First-principles data

Task: estimate the PBEsol result for AuCuZn in P3m1.
Answer: electronic DOS in a window of about ±0.2 eV centered on the Fermi energy 0.285 states/eV per atom, mean Fermi speed 10.85 10⁵ m/s, Hill-averaged shear modulus G$_H$ 40.00 GPa, Young's modulus (Voigt–Reuss–Hill average) 110.2 GPa, elastic modulus C$_{11}$ 227.6 GPa and elastic modulus C$_{12}$ 120.1 GPa

Task: estimate the HISS result for NaLiCuPS4 in I-4 (+1.6% biaxial strain in the (001) plane, other dimensions held).
Answer: theoretical minimum direct band gap 3.826 eV

Q: What does PBEsol give for MgGePAs in I2$_1$2$_1$2$_1$?
A: The average volume per atom is 23.2 A^3/atom.

Task: estimate the LDA (VWN) result for Ti$_3$Zn$_2$Ga in P$\bar{3}$m1.
Answer: theoretical bandgap energy 0.00 eV